## Ti-site-substituted CaTiO<sub>3</sub> in the perovskite structure (1 Sn per 8 f.u.), at equilibrium lattice parameters
HSE06 on r²SCAN+rVV10 geometries results
remark: not checked against measurements
energy relative to 0.875 perovskite CaTiO3 + 0.125 perovskite CaSnO3: 20.8 meV per formula unit

## aqueous conversion of [Cu(SO4)(OH)(H2O)3]⁻ (square pyramidal, doublet, ligand bound by 1 sulfuryl O) to [Cu(SO4)(OH)(H2O)2]⁻ (square pyramidal, doublet, ligand bound by 2 sulfuryl O), balanced by liquid water; ligand, in any protonation state: sulfate
r²SCAN-D4/SMD//B3LYP-D4 with no outer waters results
remark: not checked against measurements
standard Gibbs energy change at 25 °C: -0.1 kJ/mol

## wurtzite AlN (P63mc), Ge on Al's site next to a vacancy of N, charge 0
r2SCAN results
remark: the vacancy's electrons may be shared out unevenly
Bader charge of Al (mean over 2 atoms 2.3 Å from the defect's centre): 1.90 e
Bader charge of Al (one atom 2.4 Å from the defect's centre): 1.85 e
Bader charge of N (mean over 3 atoms 2.5 Å from the defect's centre): -2.18 e
Bader charge of N (mean over 6 atoms 3.2 Å from the defect's centre): -2.40 e
Bader charge of Al (mean over 2 atoms 3.2 Å from the defect's centre): 2.41 e
Bader charge of Al (one atom 4.0 Å from the defect's centre): 2.41 e

## InGaZnO4 (P2/m), N on O's site next to N on O's site, Ga and Zn ordered in rows, charge -1, C1 symmetry, atom: the defect's N with the longer distance to its nearest Ga, with 2 Ga and 2 Zn as neighbours
r2SCAN results
on-site force constant (stiffest axis, with all other atoms held): 21.7 eV/Å²
on-site force constant (middle axis, with all other atoms held): 16.5 eV/Å²
on-site force constant (softest axis, with all other atoms held): 6.74 eV/Å²

## AlCl3 + SiH2Cl2 → Al(SiHCl2)Cl2 + HCl (silylation, gas phase)
PBE0-D3(BJ)//ωB97X-D3(BJ) results
remark: not checked against measurements
reaction enthalpy at 298 K: 135.7 kJ/mol

## platinum dialuminide (Fm-3m), 1/2[1-10](110) slip, interplanar spacing 2.09 Å at the slip plane
r2SCAN results
remark: not checked against measurements
unstable stacking fault energy (also relaxed sideways): 860 mJ/m²
fraction of the slip at the energy's maximum (also relaxed sideways): 0.5

## disilicon dinitride oxide (Cmc2<sub>1</sub>), nitrogen antisite on the oxygen site (N<sub>O</sub>), most stable geometry for each charge state
DD-r²SCAN results
remark: not checked against measurements
lowest principal value of the elastic dipole (positive if it expands the crystal) (charge -1, Fermi level at the valence band top): 0.8 eV
middle principal value of the elastic dipole (positive if it expands the crystal) (charge -1, Fermi level at the valence band top): 2.6 eV
highest principal value of the elastic dipole (positive if it expands the crystal) (charge -1, Fermi level at the valence band top): 10.5 eV

## MoSi2 (I4/mmm), Mn on Si's site
PBEsol results
local magnetic moment of the Mn defect atom along the cell's: 3.35 μB

## Ta(CH<sub>2</sub>)(a) → Ta(a) + CH<sub>2</sub>(a) on the TaSi<sub>2</sub>(10-12) surface terminated by Si
RPBE//rev-vdW-DF2 results
remark: this method puts whole depositions too far uphill; the surface itself rearranges
reaction energy (each species adsorbed separately): 0.53 eV

## iridium (Fm-3m), hafnium replacing iridium at the pure edge (1/2)⟨110⟩ dislocation, dislocation with b = 1/2⟨110⟩ lying along ⟨112⟩ in the (111) slip plane, defect–image distance 9.4 Å along the line
r²SCAN on PBEsol geometries results
remark: this method missed its lab check in other metals
binding energy to the dislocation (positive if they attract): 1.08 eV

## am-SiO<sub>2</sub> with a surface OH concentration of 4.1 per nm², W atom (in C8H18N2W; bonded to 2 N, and to 2 O of the surface) of the adsorbed product of the step O-H* + O-W(NtBu)2(NMe2)* → (O)2W(NtBu)2* + HNMe2 (earlier: W(NtBu)2(NMe2)2 binds at O-H and loses NMe2 as HNMe2), θ = 0.69 nm⁻²
r²SCAN ΔSCF on r²SCAN+rVV10 geometries results
remark: not checked against measurements; one small patch, and a learned potential made the glass; the surface is metastable, as it has a lower form; the product may have lower forms; less sure for a transition metal in a compound
core-level W 4f7/2 binding-energy shift (relative to W bonded to 4 N in gaseous W(NtBu)2(NMe2)2): 1.45 eV
initial-state part of the W 4f7/2 shift (relative to W bonded to 4 N in gaseous W(NtBu)2(NMe2)2): 1.82 eV
final-state (screening) part of the W 4f7/2 shift (relative to W bonded to 4 N in gaseous W(NtBu)2(NMe2)2): -0.37 eV

## rutile germanium oxide, cobalt-on-germanium substitution (Co<sub>Ge</sub>), most stable geometry for each charge state
HSE06 results
remark: the supercell may bias an open shell's anisotropy; not checked against measurements
slope of the formation energy with tensile biaxial strain in the (001) plane (charge -2, Fermi level at the valence band top): -135 meV/%
slope of the formation energy with tensile strain under uniaxial stress along [100] (charge -2, Fermi level at the valence band top): -37 meV/%

## a-SiO<sub>2</sub> (1 OH per 6 Si, Si<sub>36</sub>O<sub>75</sub>H<sub>6</sub> supercell), reaction Si-OH + H2 → Si-H + H2O of one molecule with one Si-OH bond, mean value for 3 representative bonds
r²SCAN on r²SCAN+rVV10 geometries results
remark: barely checked against measurements; the glass is a bond-switching model; probably about 0.2 eV too low, to judge by coupled cluster on molecules
transition-state energy (relative to the free gas and the empty glass): 2.41 eV
activation barrier (from the molecule's lowest state beside the bond): 2.31 eV

## 180° wall between polar domains on the (21-30) plane of wurtzite LiI, IDB* inversion domain boundary, kinks every 2½ unit cells, wall step by motion of these kinks, biaxial strain of -3% normal to the c axis
r²SCAN+rVV10 results
remark: not checked against measurements; small changes of the gap are unreliable
calculated band gap (of a single domain, on the supercell's k-mesh): 5.00 eV
calculated band gap (with the walls, on the supercell's k-mesh): 5.00 eV
valence band edge relative to a single domain's: 0.01 eV
conduction band edge relative to a single domain's: 0.01 eV

## amorphous Al2O3 with 7.2 F per nm², reaction Al(C2H5)3* → Al vacancy + Al(C2H5)3(g) at a top Al atom (originally bonded to 2 O and 2 F), 1.11 nm² cell
ωB97M-V//r²SCAN+rVV10 results
remark: not checked against measurements; a state may be metastable; one patch of a glass that a learned potential made; the surface is metastable, as it has a lower form
desorption energy of the etch product: 1.57 eV

## reaction Cu(CH3C(O)CHC(CH2)O)(P(CH3)3)* → Cu(P(CH3)3)* + CH3C(O)CHC(CH2)O* on Al-terminated θ-CuAl2(001)
harmonic transition-state theory on r²SCAN+rVV10//rev-vdW-DF2 results
remark: the same calculation in rev-vdW-DF2 missed its lab check on barriers; no saddle was found on the path; a reactant or product has no intact minimum
log10 of the backward rate constant in s⁻¹ (300 °C, per site at unit coverages): 1.3

## ClF<sub>3</sub> on pristine rutile-type SnO<sub>2</sub>(110), coverage 0.78 per nm², reacted: split into FCl (on O) and 2 × F (on Sn), 2 Cl-F bonds opened
r²SCAN+rVV10 results
remark: not checked against measurements; depends on the slab's thickness; other products may be lower
reactive adsorption energy from the gas (negative if exothermic): -4.38 eV

## metallic rhodium (Fm-3m), unsupported (111) film with a thickness of 1.1 nm, made, 5-atomic-layer slab, ordered Cl adsorption on the top side at a coverage of 8 × 10¹⁴ atoms/cm²
RPBE on rescaled r²SCAN geometries results
remark: this method missed its lab check on elements' work functions
work function (mean of the top and bottom faces): 4.98 eV

## [Cu(C<sub>3</sub>H<sub>2</sub>O<sub>4</sub>)(OH)(H<sub>2</sub>O)<sub>2</sub>]- (solvent: water), square pyramidal, doublet, ligand bound by 2 carboxyl O; ligand, in any protonation state: malonate
B3LYP-D4/C-PCM with no outer waters results
shortest bond length from Cu to the ligand's carboxyl O: 1.963 Å
longest bond length from Cu to the ligand's carboxyl O: 1.991 Å
bond length from Cu to hydroxide: 1.901 Å
shortest bond length from Cu to water: 2.097 Å
longest bond length from Cu to water: 2.399 Å

## bare (010) surface of NiSi (space group Pnma, b < a and b < c), surface Ni atom (bonded to 4 Si, and to Cl of the adsorbate; 0.2 Å above the adsorbate-free surface's top heavy atom; one of 2 alike) beside intact adsorbed SiCl4, θ = 0.89 nm⁻²
r²SCAN on r²SCAN+rVV10 geometries results
remark: the thin slab distorts; the surface is metastable, as it has a lower form; at best metastable, as a reacted form is lower
Bader charge of Ni (ground state): -0.31 e
Bader charge of Ni (with the core hole, counting its charge): 0.05 e
range of the initial-state Ni 2p3/2 shifts over the like atoms (highest less lowest): 0.06 eV

## the aqueous cleavage of the Si-Si bond of Si(SiH3)(OH)2-SiH3 (a cluster model of silicon) by HF with acetic acid, 3 further explicit waters, etchant at 1 mol/L, its parts already together, associative path
ωB97M-V/C-PCM//B3LYP-D4 results
remark: this method missed its lab check
Gibbs energy barrier at 25 °C (largest rise from the reactants or any minimum reached first): 80.4 kJ/mol
log10 of the Eyring rate per bond in s⁻¹ (25 °C, 1 mol/L of preassociated etchant): -1.3

## gaseous ZrF4(thf)⁻, doublet, anion of: tetrafluoro(tetrahydrofuran)zirconium
ωB97X-D3(BJ) results
remark: the ion is at best metastable
Hirshfeld charge on the Zr atom: 0.44 e
least positive Hirshfeld charge on one F atom: -0.36 e
most positive Hirshfeld charge on one F atom: -0.35 e
Hirshfeld charge on the tetrahydrofuran ligand: 0.00 e
Hirshfeld spin population on the Zr atom: 0.86
lowest Hirshfeld spin population on one F atom: 0.01

## rock-salt MgO with 1 Be for Mg in 16 formula units, (111) film at 0% biaxial strain, space group R3m, pseudocubic axes a ≤ b ≤ c, single domain at 0 K and fixed strain
r²SCAN+rVV10 with PBEsol's Born charges and ε∞ results
remark: this method missed its lab check; r2SCAN+rVV10 misses the rise in permittivity seen in real (Be,Mg)O films
lowest principal static permittivity: 9.60
middle principal static permittivity: 9.60
highest principal static permittivity: 10.2

## m-HfO<sub>2</sub> (111) slab in vacuum (P21/c, 3 cation layers), double-sided H<sub>2</sub>O adsorption, 4 per side per 49 Å² cell
HSE06 on r²SCAN+rVV10 geometries results
remark: this method missed its lab check; sensitive to the arrangement of H; the k-mesh can miss a band edge
ionisation energy (from the bulk band edge, mean of both faces): 7.00 eV